Calculated properties

Within harmonic transition-state theory on optB88-vdW//rev-vdW-DF2, the bond scission of adsorbed CCHCHO that gives CCHCO* and H* on cobalt (0001) (remark: the same calculation in rev-vdW-DF2 missed its lab check on barriers) is found to have a log10 k_fwd (s⁻¹) at 200 °C of 7.4, a log10 k_fwd (s⁻¹) at 300 °C of 8.3, a log10 k_fwd (s⁻¹) at 400 °C of 9.0 and a lg(k_rev/s⁻¹) at 300 °C, site-normalised, unit coverages of 8.7. Nickel replacing silicon in zinc-blende Si0.5Ge0.5 (chemically ordered alloy, total spin moment of 1 μ_B in the +1 charge state and 2 μ_B in the 0 charge state) was studied in DD-r2SCAN (remark: the same atoms are lower as another defect; the spin is unsure; other motions may carry the capture; such barriers missed their lab check, and real ones can be far lower), where its Marcus barrier for hole capture in charge state 0 equals 0.00 eV.